Compound  Symmetry  Theory  Remark  Mixing energy relative to ZrAuAl and HfAuAl in the P-6m2 structure [meV atom⁻¹]
HfZrAu2Al2  Amm2  RPA@r2SCAN  doubtful: the cell and its end members may not have kept one structure  -9.597